Calculated properties

According to DFT (r2SCAN), B on Al's site next to a vacancy of N in wurtzite AlN (P63mc) (charge +1, Cs symmetry, atom: the defect's B, with 3 N as neighbours) has a single-atom spring constant k_max along the stiffest direction with all other atoms clamped of 26.4 eV/Å², a middle eigenvalue of the on-site force-constant matrix with all other atoms held fixed of 26.2 eV/Å² and a minimum principal value of the onsite force-constant tensor Φ_ii (all other atoms clamped) of 16.2 eV/Å².
According to B3LYP-D4/C-PCM, the reaction SiF3-SiH2F + F⁻ (Si-Si cleavage, aqueous, Si cluster model) (explicit solvation by 3 further H2O, 1 mol dm⁻³ etchant, by an associative mechanism) (remark: this method missed its lab check; rough, as its top isn't a saddle) has a free energy difference at 25 °C between the two points that fix the ωB97M-V barrier (upper minus lower) of 92.7 kJ/mol.